First-principles data

When an O atom (bonded to 1 Al at 2.01 Å, 1 Ti at 2.03 Å and 2 Hf at 2.09 to 2.12 Å; 2.4 Å from the defect's centre; 1.5 Å into the monoclinic HfO2(001) from the electrode's outer plane) at interstitial H (1.8 Å into the monoclinic HfO2(001) from the electrode's outer plane) in a stack of monoclinic HfO2(001) between Ti3AlC(001) electrodes is calculated with PBEsol ΔSCF on r2SCAN geometries (remark: atoms' shifts narrowly missed their lab check; one small model of the interface; the stack's own moments are left out; the shift's zero is unsure by a few tenths of an eV), the O 1s binding energy shift referenced to the average in defect-free monoclinic HfO2(001) at 3–5.5 Å from the metal is -0.35 eV, the initial-state term of ΔEB(O 1s) relative to the mean EB at 3–5.5 Å from the metal in defect-free monoclinic HfO2(001) is -0.06 eV and the final-state (screening) component of the O 1s binding-energy shift with respect to the mean peak position 3–5.5 Å from the metal in monoclinic HfO2(001) without the defect is -0.29 eV.

When an O atom (bonded to 3 Zn at 1.98 to 2.01 Å and 1 In at 2.22 Å; 3.4 Å from the defect's centre; 3.3 Å into the amorphous InGaZn4O7 from the interface) at an O vacancy with added N (charge -1; 0.9 Å into the amorphous InGaZn4O7 from the interface) in a stack of a-HfO2/a-InGaZn4O7 stack is calculated with r2SCAN ΔSCF on HSE06 geometries (remark: atoms' shifts narrowly missed their lab check; one small model of the interface), the O 1s binding energy shift relative to the average inside the defect-free amorphous InGaZn4O7 is -0.24 eV.

When an O atom (bonded to 2 H, and to Ge of the surface) of intact adsorbed H2O on bare (100)-oriented germanium surface with asymmetric dimers in a primitive (2×2) pattern (adsorbed at an areal density of 0.78/nm²) is calculated with PBEsol ΔSCF on r2SCAN+rVV10 geometries (remark: not checked against measurements), the O 1s BE shift from O with 2 bonded H neighbors in H2O vapor is -0.99 eV.

When an O atom (neighbours In at 2.16 Å (which has 5 O), In at 2.16 Å (5 O), In at 2.26 Å (5 O), In at 2.27 Å (6 O); 2.71 Å from the defect) at an O vacancy (charge +2; the missing O was bonded to 3 In; nearest metals In at 2.1 Å, In at 2.3 Å, In at 2.4 Å, In at 3.0 Å and In at 3.2 Å) in amorphous In-Ga-Zn oxide (In:Ga:Zn = 5:1:6) is calculated with r2SCAN ΔSCF (remark: not checked against measurements; a learned potential made the glass; without the cell's charged background, about 0.2 eV higher per unit of positive charge), the O 1s XPS binding energy shift vs. the mean over O atoms in the defect-free film is 0.28 eV.

When an O atom (neighbours Zn at 1.99 Å (which has 4 O), In at 2.10 Å (5 O), In at 2.20 Å (5 O), In at 2.38 Å (5 O); 3.97 Å from the defect) at an O vacancy (charge +2; the missing O was bonded to 4 In; nearest metals In at 2.2 Å, In at 2.2 Å, In at 2.4 Å, In at 2.4 Å and In at 3.0 Å) in amorphous In-Zn oxide (In:Zn = 5:1) is calculated with LAK ΔSCF on r2SCAN geometries (remark: not checked against measurements; a learned potential made the glass; without the cell's charged background, about 0.2 eV higher per unit of positive charge), the O 1s XPS binding energy shift vs. the mean over O atoms in the defect-free film is 0.71 eV.

We ran r2SCAN ΔSCF on r2SCAN+rVV10 geometries on an O atom (in a molecule with no bond to the surface; bonded to H and C; donating an H bond to O) of intact adsorbed 2,2,6,6-tetramethyl-3,5-heptanedione (enol) on (101) face of alpha-cristobalite SiO2 with 2.4 O-bound trimethylsilyl groups and 2.4 OH groups per square nanometre (adsorbed at an areal density of 0.61/nm²) (remark: not checked against measurements; one of several forms of this termination) and found that its core-level O 1s binding-energy shift (relative to O bonded to H and C in gaseous Hthd) is -0.01 eV, its initial-state part of the O 1s shift (relative to O bonded to H and C in gaseous Hthd) is 0.75 eV and its final-state (screening) part of the O 1s shift (relative to O bonded to H and C in gaseous Hthd) is -0.76 eV.

When the La_Zr-F_i associate in baddeleyite (O2Zr) (charge -2, atom: O with 3 Zr at 2.01 to 2.89 Å, 1 La at 2.37 Å, 1 F at 2.40 Å and 1 O at 2.41 Å, 2.4 Å from the defect) is calculated with PBEsol ΔSCF on r2SCAN geometries (remark: such values missed their lab check), the oxygen 1s core-electron binding energy minus its value at the same site in the defect-free lattice is -0.91 eV and the O 1s XPS chemical shift vs. the mean of all oxygen sites in the defect-free crystal is -1.13 eV.

We ran r2SCAN ΔSCF on HSE06 geometries on an O atom (bonded to 2 Si at 1.66 to 1.85 Å and 1 Ga at 1.93 Å; 4.0 Å from the defect's centre; 0.5 Å into the amorphous SiO2 from the interface) at an O vacancy (charge +2; 1.4 Å into the amorphous SiO2 from the interface) in a stack of SiO2 on GaN(1-100) (remark: atoms' shifts narrowly missed their lab check; one small model of the interface; not converged with the cell's size) and found that its O 1s BE shift vs. the same atom without the defect is 2.80 eV.

When an O atom (bonded to N and Si of the surface; accepting an H bond from O) of adsorbed atomic O on β-Si3N4(0001) surface with 6.0 OH and 6.0 NH groups per nm² (adsorbed at an areal density of 0.67/nm²) is calculated with PBEsol ΔSCF on r2SCAN+rVV10 geometries (remark: not checked against measurements; the surface is metastable, as it has a lower form; a bond of the surface opens; less sure, as electrons probably drifted into a level that the hole pulls down), the O 1s BE shift from O with 2 bonded H neighbors in H2O vapor is -1.33 eV.

When an O atom (bonded to 1 W at 1.82 Å, 1 Ga at 1.94 Å and 1 In at 2.40 Å; bonded to the added W; 2.5 Å into the amorphous InGaZnO4 from the interface) at W on Ga's site with added F (charge +2; at the interface) in a stack of a-Al2O3/a-InGaZnO4 stack is calculated with PBEsol ΔSCF on HSE06 geometries (remark: atoms' shifts narrowly missed their lab check; one small model of the interface; includes a wider rearrangement of the stack; atoms move off their sites), the O 1s binding energy shift relative to the average inside the defect-free amorphous InGaZnO4 is 1.69 eV, the O 1s initial-state shift with respect to the average binding energy in the interior of the amorphous InGaZnO4 without the defect is 1.51 eV and the final-state contribution to the O 1s core-level shift relative to the mean line inside defect-free amorphous InGaZnO4 is 0.18 eV.

We ran LAK ΔSCF on r2SCAN geometries on an O atom (neighbours Zn at 1.97 Å (which has 5 O), Ga at 1.97 Å (4 O), In at 2.19 Å (3 O), In at 2.22 Å (6 O); 3.6 Å from the defect) at an O vacancy (charge 0; the missing O was bonded to 3 In; nearest metals In at 1.5 Å, In at 2.3 Å, In at 2.8 Å, In at 3.8 Å and In at 3.9 Å) in amorphous In-Ga-Zn oxide (In:Ga:Zn = 4:1:1) (remark: not checked against measurements; a learned potential made the glass; includes a lasting rearrangement of the glass) and found that its O 1s XPS binding energy shift vs. the mean over O atoms in the defect-free film is -0.03 eV.

We ran LAK ΔSCF on r2SCAN geometries on an O atom (bonded to 2 Zr at 1.98 to 2.39 Å and 1 Ti at 1.99 Å; 2.7 Å from the defect's centre; 2.1 Å into the monoclinic ZrO2(010) from the electrode's outer plane) at Cl on N's site (in the electrode's outer plane) in a stack of (010)-oriented monoclinic ZrO2 between two (001)-oriented TiN electrodes with O added at an areal density of 5.5 nm⁻² (remark: atoms' shifts narrowly missed their lab check; one small model of the interface; the shift's zero is unsure by a few tenths of an eV) and found that its O 1s binding energy shift referenced to the average in defect-free monoclinic ZrO2(010) at 3–5.5 Å from the metal is -0.74 eV.

When an O atom (neighbours Ga at 1.85 Å (which has 4 O), Zn at 1.97 Å (3 O), In at 2.10 Å (5 O); 2.73 Å from the defect) at an O vacancy holding one H (charge +1; as H on metal; the missing O was bonded to 1 In and 2 Zn; nearest metals Zn at 1.7 Å, Zn at 1.7 Å, Zn at 2.8 Å, In at 3.0 Å and In at 3.3 Å) in amorphous 1:1:4 indium-gallium-zinc oxide is calculated with LAK ΔSCF on r2SCAN geometries (remark: not checked against measurements; a learned potential made the glass; includes a lasting rearrangement of the glass; without the cell's charged background, about 0.2 eV higher per unit of positive charge), the O 1s XPS binding energy shift vs. the mean over O atoms in the defect-free film is -0.46 eV.

When an O atom (of a hydroxyl; neighbours Zn at 2.09 Å (which has 5 O), In at 2.21 Å (6 O), In at 2.39 Å (6 O); H at 0.972 Å; 0.97 Å from the defect) at interstitial H (charge -1; as a hydroxyl; nearest metals In at 2.5 Å, In at 2.6 Å, Zn at 2.6 Å, Zn at 2.7 Å and Zn at 2.7 Å) in amorphous 3:1:2 indium-gallium-zinc oxide is calculated with HSE06 ΔSCF on r2SCAN geometries (remark: a learned potential made the glass; metals trap two of the electrons, and in HSE06 such forms are almost never as stable as charge +1; includes a lasting rearrangement of the glass; without the cell's charged background, about 0.2 eV higher per unit of positive charge), the O 1s XPS binding energy shift vs. the mean over O atoms in the defect-free film is 1.38 eV.

We ran LAK ΔSCF on r2SCAN geometries on an O atom (neighbours Ga at 1.81 Å (which has 4 O), Ga at 1.82 Å (4 O), Zn at 2.01 Å (4 O); 3.4 Å from the defect) at an O vacancy holding one H (charge +1; as H on metal; the missing O was bonded to 1 Ga and 3 Zn; nearest metals Zn at 1.8 Å, Zn at 1.9 Å, Zn at 2.8 Å, Ga at 3.0 Å and Zn at 3.2 Å) in Ga-Zn-O in the amorphous phase (Ga:Zn at. ratio 1:2) (remark: not checked against measurements; a learned potential made the glass; includes a lasting rearrangement of the glass; without the cell's charged background, about 0.2 eV higher per unit of positive charge) and found that its O 1s XPS binding energy shift vs. the mean over O atoms in the defect-free film is 0.08 eV.

We ran PBEsol ΔSCF on HSE06 geometries on an O atom (bonded to 1 Si at 1.63 Å and 2 Al at 1.84 to 2.15 Å; 2.7 Å from the defect's centre; 0.3 Å into the amorphous SiO2 from the interface) at an O vacancy with added 2 H (charge 0; 1.3 Å into the amorphous Al2O3 from the interface) in a stack of amorphous Al2O3 on amorphous SiO2 (remark: atoms' shifts narrowly missed their lab check; one small model of the interface) and found that its O 1s BE shift vs. the same atom without the defect is -0.29 eV, its initial-state part of the defect-induced O 1s BE shift (same atom, with vs. without the defect) is -0.17 eV and its screening part of the defect-induced O 1s core-level shift (same atom, with vs. without the defect) is -0.12 eV.

We ran r2SCAN ΔSCF on an O atom (neighbours Ga at 1.82 Å (which has 4 O), Ga at 1.84 Å (5 O), Ga at 2.31 Å (5 O); 3.41 Å from the defect) at an O vacancy holding one H (charge +1; as H on metal; the missing O was bonded to 3 Ga; nearest metals Ga at 1.6 Å, Ga at 1.9 Å, Ga at 2.3 Å, Ga at 3.2 Å and Ga at 3.6 Å) in amorphous Ga-Zn oxide (Ga:Zn = 5:1) (remark: not checked against measurements; a learned potential made the glass; includes a lasting rearrangement of the glass; without the cell's charged background, about 0.2 eV higher per unit of positive charge) and found that its O 1s XPS binding energy shift vs. the mean over O atoms in the defect-free film is -0.68 eV.

When a hydroxyl's O at interstitial H (charge +1) in amorphous In-Ga oxide (In:Ga = 2:1) is calculated with LAK ΔSCF on r2SCAN geometries (remark: a learned potential made the glass; without the cell's charged background, about 0.2 eV higher per unit of positive charge; some sites include a lasting rearrangement of the glass), the mean O 1s core-level binding-energy shift over 33 sites (relative to the O mean in the defect-free film) is 1.57 eV, the ΔBE(O 1s) relative to the O mean in the defect-free film (min of 33 sites) is 0.93 eV, the O 1s BE shift vs. the defect-free film's O mean (highest of 33 sites) is 2.20 eV, the avg. ΔBE(O 1s) (7 sites bonded to 2 In, vs. mean O BE of the defect-free film) is 1.33 eV, the site-averaged oxygen 1s core-electron binding energy shift (ΔCEBE) for the 4 sites bonded to 2 indium and 1 gallium atoms, relative to the oxygen mean in the defect-free film is 1.84 eV and the avg. ΔBE(O 1s) (11 sites bonded to 3 In, vs. mean O BE of the defect-free film) is 1.53 eV.

When an O atom (neighbours Ga at 1.81 Å (which has 4 O), Ga at 1.86 Å (4 O), Ga at 1.93 Å (5 O)) in In-Ga-O in the amorphous phase (In:Ga at. ratio 1:5) (quenched, defect-free, sample ID 5) is calculated with LAK ΔSCF on r2SCAN geometries (remark: not checked against measurements; a learned potential made the glass), the O 1s XPS binding energy shift vs. the mean over O atoms in the defect-free film is 0.00 eV.

We ran HSE06 ΔSCF on r2SCAN geometries on the Si_Y-H_i associate in cubic O3Y2 (charge 0, on the Y site with 6 O at 2.28 Å, atom: O with 1 Si at 1.68 Å and 3 Y at 2.40 to 2.55 Å, 1.7 Å from the defect) (remark: such values missed their lab check) and found that its O 1s core-electron binding energy shift (ΔCEBE) relative to the pristine lattice is 1.36 eV.

When an O atom (neighbours In at 2.14 Å (which has 4 O), In at 2.15 Å (5 O), In at 2.29 Å (5 O), In at 2.37 Å (6 O)) in amorphous In-Ga oxide (In:Ga = 3:1) (defect-free, quenched sample 6) is calculated with LAK ΔSCF on r2SCAN geometries (remark: not checked against measurements; a learned potential made the glass), the O 1s XPS binding energy shift vs. the mean over O atoms in the defect-free film is 0.56 eV.

We ran LAK ΔSCF on r2SCAN geometries on an O atom (neighbours Ga at 1.86 Å (which has 4 O), Ga at 1.87 Å (4 O), Ga at 1.92 Å (4 O); 3.98 Å from the defect) at an O vacancy holding one H (charge +1; as H on metal; the missing O was bonded to 2 Ga and 1 Zn; nearest metals Ga at 1.7 Å, Zn at 2.0 Å, Ga at 2.5 Å, Zn at 2.9 Å and Ga at 3.1 Å) in Ga-Zn-O in the amorphous phase (Ga:Zn at. ratio 2:1) (remark: not checked against measurements; a learned potential made the glass; includes a lasting rearrangement of the glass; without the cell's charged background, about 0.2 eV higher per unit of positive charge) and found that its O 1s XPS binding energy shift vs. the mean over O atoms in the defect-free film is 0.44 eV.

We ran r2SCAN ΔSCF on an O atom (neighbours In at 2.11 Å (which has 5 O), In at 2.17 Å (6 O), In at 2.26 Å (5 O), Zn at 2.27 Å (5 O)) in amorphous In-Zn oxide (In:Zn = 2:1) (defect-free, quenched sample 5) (remark: not checked against measurements; a learned potential made the glass) and found that its O 1s XPS binding energy shift vs. the mean over O atoms in the defect-free film is -0.21 eV.

We ran HSE06 ΔSCF on r2SCAN geometries on an O atom (neighbours Ga at 1.88 Å (which has 5 O), Zn at 1.95 Å (4 O), In at 2.11 Å (6 O); 2.21 Å from the defect) at an O vacancy (charge +2; the missing O was bonded to 1 In and 2 Ga; nearest metals Ga at 2.1 Å, Ga at 2.2 Å, In at 2.8 Å, In at 3.4 Å and In at 3.5 Å) in amorphous In-Ga-Zn oxide (In:Ga:Zn = 3:1:1) (remark: not checked against measurements; a learned potential made the glass; without the cell's charged background, about 0.2 eV higher per unit of positive charge) and found that its O 1s XPS binding energy shift vs. the mean over O atoms in the defect-free film is -0.13 eV.